First-principles data

Compound & Symmetry & Functional & Remark & Average electron effective mass [m₀] \\
\hline
Cu$_{2}$CaGeS$_{4}$ & I$\bar{4}$2m, No. 121 & PBEsol & - & 0.22 \\
LuCuO$_{2}$ & R$\bar{3}$m, No. 166 & r2SCAN & - & 0.67 \\
Mg₄TaVAs₆ & Cm, no. 8 & OFR2 & - & 0.82 \\
Hf$_{3}$Te$_{2}$SeH$_{3}$I$_{3}$ & Cm, No. 8 & TASK & doubtful & 0.82 \\